| Crystal | Symmetry | System | Functional | Work function Φ [eV] |
|---|---|---|---|---|
| cubic Li-Mg-In compound Li2MgIn | Fm-3m, No. 225 | (110) surface, 7.0 Å film | HSE12s+SOC | 3.70 |
| orthorhombic niobium cobalt telluride NbCoTe2 | Cmce, No. 64 | free-standing 2D crystal, 2 layers | r2SCAN+D3(BJ) | 4.55 |